compound; system; method; remark; result
two-atom system of uncharged F and Bi in free space; lowest electronic state found, relative to the separate atoms; scalar-relativistic r2SCAN; not checked against measurements; "two-body interaction energy at 0.25 Å separation 7255.0 eV; two-body interaction energy at 0.3 Å separation 4681.0 eV; two-body interaction energy at 0.35 Å separation 3167.0 eV; two-body interaction energy at 0.4 Å separation 2227.1 eV; two-body interaction energy at 0.45 Å separation 1606.8 eV; two-body interaction energy at 0.5 Å separation 1178.1 eV"
amorphous Si3N4, surface groups: 4.3 NH2/nm² + 4.3 NH/nm²; "reaction [C6H3N3]H* + RuO4 → [C6H3N3]ORuO2(OH)* at a full inhibitor layer of benzotriazole (bound by benzotriazole + NH2* → C6H4N3* + NH3; 3.4 per nm²), less one molecule per cell,, 1.16 nm² cell, gas at 10 Pa"; transition-state theory on HSE06-D3(BJ)//r2SCAN+rVV10; "not checked against measurements; its edge-sharing tetrahedra may be unusually reactive; one patch of a glass that a learned potential made; the slab has a lower form; with estimated vibrations"; "activation energy of the reaction from the adsorbed state, from the local Arrhenius slope at 250 °C 0.94 eV; log10 k_fwd (k_fwd in s⁻¹, adsorbed reactant) at 250 °C 2.9; log10(k_rev/s⁻¹) at 250 °C -12.2; log10 of the reaction probability per surface collision at 250 °C -7.1"
pristine Ir(111); "N atom (bonded to 2 H and N, and to Ir of the surface; one of 2 alike) of intact adsorbed N2H4, coverage 0.98 per nm²"; PBEsol ΔSCF on r2SCAN+rVV10 geometries; not checked against measurements; chemical shift of the nitrogen 1s binding energy relative to N with 2 H and one N as neighbours in N2H4 vapour after adding the work function of the surface without adsorbate 0.91 eV
F⁻ attack on a SiF3-OSi(OSiH3)3 cluster representing SiO2 with Si–O bond rupture in aqueous medium; 3 further explicit waters, etchant at 1 mol/L, a second alternative to the lowest path found, associative path; PBE0-D3(BJ)/SMD//B3LYP-D4; "this method missed its lab check; rough, as a constrained structure stands in for a saddle"; ΔG‡(25 °C, largest rise from reactants or any earlier minimum) 47.7 kJ/mol
the Σ3 (22-1)/(001)[1-10] asymmetric tilt grain boundary in CsCl-type RuAl; -; RPBE; not checked against measurements; interfacial energy of the grain boundary 1.156 J m⁻²
(2×1)-reconstructed Ge(100) surface with one OH/H pair on every dimer and all OH on the same side of the row; etch step (*Ge)2(*GeH)Ge(OH) + HCl(g) → (*Ge)2(*GeH)GeCl + H2O(g) (HCl replacing OH), at the Ge that starts bonded to O at 1.80, Ge at 2.44, Ge at 2.45 and Ge at 2.52 Å, whose 1.80 Å bond breaks, 1.28 nm² cell; HSE06-D3(BJ)//r2SCAN+rVV10; not checked against measurements; "E(separated products) − E(separated reactants) -0.68 eV; reaction energy before product desorption (relative to isolated reactants) -1.26 eV; desorption energy of the gas-phase product 0.58 eV"
bare (010) surface of NiSi (space group Pnma, b < a and b < c); C atom (bonded to 2 H, N and C) of intact adsorbed HNEtMe, coverage 0.89 per nm²; RPBE ΔSCF on r2SCAN+rVV10 geometries; "not checked against measurements; the thin slab distorts; the surface is metastable, as it has a lower form"; core-level C 1s binding-energy shift (relative to C bonded to 2 H, N and C in gaseous HNEtMe, after adding the adsorbate-free surface's work function) -0.39 eV
amorphous InGaZnO4 of low density (4.75 g/cm³); "O atom (bonded to 1 In and 2 Zn; 2.79 Å from the defect) at an O vacancy (charge 0; the missing O was bonded to 2 Ga and 1 Zn; nearest metals Ga at 2.1 Å, Ga at 2.4 Å, Zn at 2.6 Å, In at 3.6 Å and In at 3.6 Å)"; LAK on r2SCAN geometries; "such values missed their lab check; a learned potential made the glass"; C_Q(¹⁷O) 4.49 MHz
gaseous SnH2Me; name: dihydrido(methyl)tin; binary-encounter-Bethe (BEB) theory on Hartree-Fock orbitals with an ωB97M-V threshold; not checked against measurements; "Maxwellian electron-impact ionization rate coefficient at Te = 2 eV 5.2e-16 m³/s; Maxwellian electron-impact ionization rate coefficient at Te = 3 eV 3.1e-15 m³/s; Maxwellian electron-impact ionization rate coefficient at Te = 5 eV 1.6e-14 m³/s; Maxwellian electron-impact ionization rate coefficient at Te = 10 eV 7e-14 m³/s"
reaction intermediate for Sn–O bond cleavage by Cl⁻ in Sn(OH)3-OSn(OH)3 (SnO2 cluster model) in aqueous solution; "3 further explicit waters, etchant at 1 mol/L, a path on which the metal first binds the new group; at this point: with the bond whole and a new group other than water on the metal"; B3LYP-D4/C-PCM; -; "Sn–O distance to the leaving group 2.146 Å; internuclear separation R(Sn–Cl) of the new bond 2.474 Å; new bond–leaving group bond angle 89 °"
amorphous In-Ga oxide (In:Ga = 1:2); "Ga atom (bonded to 4 O; to 5 O without the defect; 2.16 Å from the defect) at an O vacancy holding one H (charge +1; as H on metal; the missing O was bonded to 4 Ga; nearest metals Ga at 1.8 Å, Ga at 2.0 Å, Ga at 2.2 Å, Ga at 2.2 Å and Ga at 3.3 Å)"; HSE06 on r2SCAN geometries; "such values missed their lab check; a learned potential made the glass"; ⁷¹Ga quadrupolar coupling constant C_Q 18.6 MHz
an isolated pair of neutral Mg and Ga atoms; lowest electronic state found; scalar-relativistic r2SCAN; -; "HOMO energy at 0.2 Å -3.81 eV; HOMO energy at 0.25 Å -2.87 eV; HOMO energy at 0.3 Å -2.97 eV; HOMO energy at 0.35 Å -3.43 eV; HOMO energy at 0.4 Å -4.46 eV; HOMO energy at 0.45 Å -5.48 eV"
(2×1)-reconstructed Si(100) surface with each dimer capped by one NH2 and one H and all NH2 on the same side of the row; band of the symmetric N-H stretch of NH2 bonded to Hf and Si (one mode per cell) at the reacting site after the step N-H* + HfCl4 → N-HfCl3* + HCl, 1.2 nm² cell; r2SCAN+rVV10; the product may have lower forms; "ω_harm 3404 cm-1; ν_anh (Morse estimate) 3245 cm-1; harmonic frequency of the deuterated isotopologue (D replacing H) 2461 cm-1"
amorphous indium gallium zinc oxide with an atomic ratio of In:Ga:Zn = 1:3:2; O atom (bonded to 1 Ga and 2 Zn at 1.84 to 1.94 Å), defect-free, quenched sample 2; r2SCAN with semicore states; "such values missed their lab check; a learned potential made the glass"; C_Q(¹⁷O) 3.84 MHz
amorphous SiO2 with 4.1 OH per nm²; "reaction O-H* + HfCp2Cl2 → O-Hf(C5H5)Cl2* + CpH (HfCp2Cl2 = dichlorobis(cyclopentadienyl)hafnium) at a full inhibitor layer of bis(dimethylamino)dimethylsilane (bound by SiMe2(NMe2)2 + H* → SiC4H12N* + C2H7N; 2.1 per nm²), less one molecule per cell,, 1.45 nm² cell, gas at 10 Pa"; transition-state theory on r2SCAN+rVV10; "not checked against measurements; one patch of a glass that a learned potential made; the reference layer relaxed to a lower form; the slab has a lower form; with estimated vibrations"; "base-10 logarithm of the Arrhenius A factor for reaction from the adsorbed precursor state in s⁻¹ at 250 °C 12.3; log10 k_fwd (k_fwd in s⁻¹, adsorbed reactant) at 250 °C -1.1"
CH3O adsorbed on the Rh(211) surface; -; rev-vdW-DF2; -; "minimum bond length from adsorbed-species oxygen to surface rhodium 2.06 Å; r(C–H) within the adsorbate 1.10 Å; r(C–O) within the adsorbate 1.43 Å"
polar orthorhombic (Pca21) ZrO2 with Y on 6.25% of the cation sites and compensating vacancies on 1.56% of the O sites; (111) film at -2% biaxial strain, one quasi-random Zr30Y2O63 cell, uniform polarization reversal with the polar and spacer layers swapping roles; r2SCAN+rVV10; -; "mean anion displacement between the two polarization states, relative to the cations 0.559 Å; mean effective charge of an anion over its switching displacement -1.98 e"
amorphous indium gallium zinc oxide with an atomic ratio of In:Ga:Zn = 2:1:2; O atom (bonded to 2 In and 1 Ga at 1.88 to 2.15 Å), defect-free, quenched sample 1; HSE06 on r2SCAN geometries; "such values missed their lab check; a learned potential made the glass"; C_Q(¹⁷O) 4.27 MHz
electron-induced loss of a singly charged chlorine cation from gas-phase GaCl(PH3) leaving neutral Ga(PH3) and 2 free electrons; -; PBE0-D3(BJ)//ωB97X-D3(BJ); not checked against measurements; thermochemical reaction threshold ΔE(0 K) 17.56 eV
gas-phase electron-impact dissociative ionization e + MoCl(CO)2 → MoCl(CO)⁺ + CO + 2e; -; B2GP-PLYP-D3(BJ)//ωB97X-D3(BJ); "not checked against measurements; a ground state's spin is unsure"; thermochemical reaction threshold ΔE(0 K) 9.42 eV
gaseous GeH(OH)2; name: hydridodihydroxogermanium; binary-encounter-Bethe (BEB) theory on Hartree-Fock orbitals with an ωB97M-V threshold; not checked against measurements; "peak total electron-impact ionisation cross-section 6.89 Å²; electron energy at the ionization cross section maximum 82 eV"
an extra Mg atom in amorphous Al2O3; mean over cells' lowest sites; HSE06 on r2SCAN geometries; "not checked against measurements; a learned potential made the glass; charge or spin leaves the guest in some cells; a charge between them is left out, as it didn't stay on the guest"; (2+/0) thermodynamic transition level above the valence band edge 4.37 eV
gas-phase electron-impact reaction e + As(SiH3)3 → As(SiH3)2⁺ + SiH3 + 2e with rearrangement of the cation; -; PBE0-D3(BJ)//ωB97X-D3(BJ); not checked against measurements; thermochemical reaction threshold ΔE(0 K) 10.78 eV
two-atom system of uncharged Ca and Nb in free space; lowest electronic state found, spin-unrestricted; scalar-relativistic Hartree-Fock; unlike r2SCAN's; "excess of α over β electrons at an interatomic distance of 0.25 Å 1; excess of α over β electrons at an interatomic distance of 1.3 Å 5; excess of α over β electrons at an interatomic distance of 1.4 Å 5; excess of α over β electrons at an interatomic distance of 1.5 Å 5; excess of α over β electrons at an interatomic distance of 1.6 Å 5"